Simulation summary

According to r²SCAN+U, rhombohedral Sr₃CaMnO₆ (space group R3̄c, rhombohedral) has an O-site V_zz of 7.13 ×10²¹ V/m², an asymmetry parameter η of the O EFG tensor of 0.18, a magnitude of C_Q(O) of 4.41 MHz and an O NQR frequency ν_NQR (highest line) of 1.32 MHz.
At the r²SCAN level, BaCaAg3 (space group Cmcm) shows a C11 of 40.3 GPa, a C12 of 26.3 GPa, a C13 of 27.7 GPa, a C22 of 66.3 GPa, a C23 of 35.9 GPa and a C33 of 63.2 GPa.
According to r²SCAN+rVV10, RaGa2Po4 (space group I422) has a ⟨V_Bader⟩(Ra) of 34.1 Å³, a ⟨V_Bader⟩(Ga) of 19.2 Å³ and a ⟨V_Bader⟩(Po) of 48.3 Å³.
According to r²SCAN shifted to the HSE06 gap, monoclinic PbTh(AsO₄)₂ (space group C2/m, monoclinic) has an energy at which direct absorption first reaches 1 per micrometre of 5.61 eV, a calculated absorption edge offset above E_g of 0.09 eV, an energy at which direct absorption first reaches 10 per micrometre of 5.75 eV, a direct-transition absorption coefficient α(589 nm) of 0.00 per μm and a theoretical maximum power conversion efficiency of a 0.5 μm thick solar cell from direct absorption of 0.0 %.